crystal  case  functional  remark  result
substitutional N on the O site in amorphous Ga-Zn-O (Ga:Zn = 1:5)  at an O site originally bonded to Ga at 1.80 Å, Ga at 1.82 Å, Zn at 1.96 Å  r²SCAN  a learned potential made the glass; not checked against measurements, and a related check on crystals missed; a single hole may be bound too weakly; one site in one model; includes a lasting rearrangement of the glass; the holes would rather be in the valence band  effective electron–electron correlation energy U 1.20 eV
N on O's site in amorphous In-Ga-Zn oxide (In:Ga:Zn = 3:2:1)  at an O site originally bonded to Ga at 1.89 Å, Zn at 1.94 Å, In at 2.18 Å, In at 2.49 Å  r²SCAN  a learned potential made the glass; not checked against measurements, and a related check on crystals missed; a single hole may be bound too weakly; one site in one model  effective electron–electron correlation energy U 0.17 eV
a-InGaZnO4 with interstitial O  at a site where it rests at charge 0 as a peroxide ion, with O bonded to In at 2.15 Å, Ga at 2.20 Å, In at 2.30 Å, and O bonded to Ga at 1.95 Å, Zn at 2.13 Å  HSE06  a learned potential made the glass; not checked against measurements, and a related check on crystals missed; a single hole may be bound too weakly; one site in one model; includes a lasting rearrangement of the glass  effective electron–electron correlation energy U -1.49 eV
amorphous In-Ga-O (In:Ga = 1:1) containing one interstitial O2 molecule  at a site beside a void where it rests at charge 0 as a triplet O2 molecule, with O bonded to In at 2.43 Å, and O bonded to In at 2.42 Å  r²SCAN  a learned potential made the glass; not checked against measurements, and a related check on crystals missed; one site in one model  effective electron–electron correlation energy U 0.59 eV
C occupying one Si site near the interface between (1-100)-oriented 4H-SiC and its SiO2 overlayer  2.8 Å into the 4H-SiC from interface 1, at a site bonded to 4 C  r²SCAN  one site in one model; not converged with the cell's size; the same calculation in HSE06 missed its lab check  effective U for charge state -1 0.08 eV
substitutional nitrogen impurity (N_O) in amorphous In-Ga-Zn-O of composition In:Ga:Zn = 1:2:1  at an O site originally bonded to Ga at 1.88 Å, Zn at 2.03 Å, Zn at 2.12 Å, In at 2.32 Å  HISS  a learned potential made the glass; not checked against measurements, and a related check on crystals missed; a single hole may be bound too weakly; one site in one model  effective electron–electron correlation energy U -0.20 eV
a Si vacancy near the interface of SiO2 on Si(001) (model 3)  3.3 Å into the Si from interface 2, at a site bonded to 4 Si  TASK  one site in one model; a nearby site is lower; a lower state of another sort isn't counted; the defect moves or rebonds away from this site; includes a wider rearrangement of the stack; the same calculation in HSE06 missed its lab check  effective U for charge state -1 -0.68 eV
an O vacancy near the interface of amorphous Al2O3 on amorphous In3GaZn2O8  3.2 Å into the amorphous Al2O3 from interface 1, at a site bonded to 3 Al  TASK  one site in one model; not converged with the cell's size; a lower structure may be missing; the same calculation in HSE06 missed its lab check  effective U for charge state +1 -1.46 eV